According to PBE, Al₅GaSb₅As (Pm, #6) (remark: doubtful: it includes the strain energy of another functional's geometry) has an energy of mixing from GaAl5Sb6 and GaAl5As6 in the Pm structure of 18.40 meV/atom.